Computed values

compound & symmetry & case & method & energy of substitution [eV] \\
\hline
ordered Cd0.25Hg0.25Zn0.5S & Pm & substitutional Al impurity at the Cd site, 1 out of 4 & PET-OMat-S (machine-learned potential) & -0.95 \\